First-principles data

Crystal & Symmetry & Case & Theory & Remark & Result \\
\hline
Sn5Ge11 & Pmm2 & Ga substituting for Sn (site 1 of 3), 1 in 10 & DFT (r2SCAN) & - & electronic DOS in a window of about ±0.4 eV centered on the Fermi energy 0.110 states/eV per atom \\
Au$_{3}$Cu & #123 & Au-site In (site 1 of 2), under +1.5% of biaxial strain in the (001) plane, 1 in 24 & optB88-vdW & - & electronic DOS in a window of about ±0.4 eV centered on the Fermi energy 0.299 states/eV per atom \\
PrRu3C2 & P6/mmm & - & DFT (r2SCAN) & - & electronic DOS in a window of about ±0.4 eV centered on the Fermi energy 0.420 states/eV per atom; electron spin polarization in an energy window around E$_{F}$ 36.25 %; largest local spin magnetic moment μ$_{spin}$ 1.983 μB \\
NbC & P63/mmc & - & DFT-PBE & doubtful & electronic DOS in a window of about ±0.4 eV centered on the Fermi energy 0.432 states/eV per atom \\
Cu$_{3}$NiZn$_{4}$ & #139 & - & DFT (LDA) & - & electronic DOS in a window of about ±0.4 eV centered on the Fermi energy 0.317 states/eV per atom \\
Ta$_{4}$NbVC$_{4}$ & #12 & Ta-site Zr (site 1 of 2), 12.5% Zr & DFT (r2SCAN) & - & electronic DOS in a window of about ±0.4 eV centered on the Fermi energy 0.314 states/eV per atom \\
A15 Nb$_{3}$Al & #223 & - & LDA (VWN) & - & electronic DOS in a window of about ±0.4 eV centered on the Fermi energy 1.270 states/eV per atom \\
Ti$_{2}$SiGe & #47 & - & DFT-PBE & - & electronic DOS in a window of about ±0.4 eV centered on the Fermi energy 0.663 states/eV per atom \\